According to r2SCAN+rVV10, the etch step (*O)2SiF2 + H2O(g) → (*O)SiF2(OH) + *OH (H2O breaking the Si-O back bond; once the site has reacted with 1 HF) on α-cristobalite SiO2(101) with 4.9 F per nm² (1.63 nm² cell) has a new Si-O bond length in the product of 1.63 angstrom and a new O-H bond length in the product of 0.96 angstrom.